DFT results

Hg3SeS2 (Cmc21) by r2SCAN+rVV10 => interband part of Im ε(ω) at a photon energy of 0.5 eV 3.9, interband part of Im ε(ω) at a photon energy of 0.75 eV 3.5, interband part of Im ε(ω) at a photon energy of 1 eV 3.2, interband part of Im ε(ω) at a photon energy of 1.25 eV 3.1, interband part of Im ε(ω) at a photon energy of 1.5 eV 3.0, interband part of Im ε(ω) at a photon energy of 2 eV 3.2
Tb2Al (Pnma) by r2SCAN meta-GGA => interband part of Im ε(ω) at a photon energy of 0.5 eV 51, interband part of Im ε(ω) at a photon energy of 0.75 eV 41, interband part of Im ε(ω) at a photon energy of 1 eV 35, interband part of Im ε(ω) at a photon energy of 1.25 eV 32, interband part of Im ε(ω) at a photon energy of 1.5 eV 25, interband part of Im ε(ω) at a photon energy of 2 eV 19
Pd8Pt2Te (C2/m) by r2SCAN meta-GGA => interband part of Im ε(ω) at a photon energy of 0.5 eV 159, interband part of Im ε(ω) at a photon energy of 0.75 eV 88, interband part of Im ε(ω) at a photon energy of 1 eV 57, interband part of Im ε(ω) at a photon energy of 1.25 eV 42, interband part of Im ε(ω) at a photon energy of 1.5 eV 31, interband part of Im ε(ω) at a photon energy of 2 eV 22
BaSr2Ag2 (P21/m) by r2SCAN meta-GGA => interband part of Im ε(ω) at a photon energy of 3 eV 3.9, interband part of Im ε(ω) at a photon energy of 5 eV 2.2
Y2NbRu3 (Cmmm) by r2SCAN meta-GGA => interband part of Im ε(ω) at a photon energy of 0.5 eV 34, interband part of Im ε(ω) at a photon energy of 0.75 eV 28, interband part of Im ε(ω) at a photon energy of 1 eV 27, interband part of Im ε(ω) at a photon energy of 1.25 eV 26, interband part of Im ε(ω) at a photon energy of 1.5 eV 28, interband part of Im ε(ω) at a photon energy of 2 eV 21
Ta4Mn3Ru (Pmmm) by r2SCAN meta-GGA => interband part of Im ε(ω) at a photon energy of 0.5 eV 29, interband part of Im ε(ω) at a photon energy of 0.75 eV 21, interband part of Im ε(ω) at a photon energy of 1 eV 17, interband part of Im ε(ω) at a photon energy of 1.25 eV 18, interband part of Im ε(ω) at a photon energy of 1.5 eV 21, interband part of Im ε(ω) at a photon energy of 2 eV 31
Ti3Ni4Al2 (P-3m1) by r2SCAN meta-GGA => interband part of Im ε(ω) at a photon energy of 0.5 eV 83, interband part of Im ε(ω) at a photon energy of 0.75 eV 49, interband part of Im ε(ω) at a photon energy of 1 eV 33, interband part of Im ε(ω) at a photon energy of 1.25 eV 31, interband part of Im ε(ω) at a photon energy of 1.5 eV 25, interband part of Im ε(ω) at a photon energy of 2 eV 18
Ti2ZnIn (P4/mmm) by r2SCAN meta-GGA => interband part of Im ε(ω) at a photon energy of 0.5 eV 27, interband part of Im ε(ω) at a photon energy of 0.75 eV 26, interband part of Im ε(ω) at a photon energy of 1 eV 30, interband part of Im ε(ω) at a photon energy of 1.25 eV 29, interband part of Im ε(ω) at a photon energy of 1.5 eV 24, interband part of Im ε(ω) at a photon energy of 2 eV 18
ZrPt2Cu2 (C2/m) by r2SCAN meta-GGA => interband part of Im ε(ω) at a photon energy of 0.5 eV 28, interband part of Im ε(ω) at a photon energy of 0.75 eV 21, interband part of Im ε(ω) at a photon energy of 1 eV 23, interband part of Im ε(ω) at a photon energy of 1.25 eV 27, interband part of Im ε(ω) at a photon energy of 1.5 eV 23, interband part of Im ε(ω) at a photon energy of 2 eV 21
Mo12Ga2AlSi (Pmmm) by r2SCAN meta-GGA => interband part of Im ε(ω) at a photon energy of 3 eV 25, interband part of Im ε(ω) at a photon energy of 5 eV 13
MgCu5Ge2 (P4/mmm) by r2SCAN meta-GGA => interband part of Im ε(ω) at a photon energy of 3 eV 16, interband part of Im ε(ω) at a photon energy of 5 eV 7.5
La3Ru2Au (P4/mmm) by r2SCAN meta-GGA => interband part of Im ε(ω) at a photon energy of 0.5 eV 61, interband part of Im ε(ω) at a photon energy of 0.75 eV 45, interband part of Im ε(ω) at a photon energy of 1 eV 37, interband part of Im ε(ω) at a photon energy of 1.25 eV 32, interband part of Im ε(ω) at a photon energy of 1.5 eV 27, interband part of Im ε(ω) at a photon energy of 2 eV 23
HfMnSi (P-62m) by r2SCAN meta-GGA => interband part of Im ε(ω) at a photon energy of 3 eV 13, interband part of Im ε(ω) at a photon energy of 5 eV 8.6
La2RhB10 (Pbam) by r2SCAN meta-GGA => interband part of Im ε(ω) at a photon energy of 3 eV 9.8, interband part of Im ε(ω) at a photon energy of 5 eV 8.0
SrPdSn2Ge (I4mm) by r2SCAN meta-GGA => interband part of Im ε(ω) at a photon energy of 3 eV 15, interband part of Im ε(ω) at a photon energy of 5 eV 5.3
SrLaAuSi3 (Fmmm) by r2SCAN meta-GGA => interband part of Im ε(ω) at a photon energy of 3 eV 14, interband part of Im ε(ω) at a photon energy of 5 eV 7.8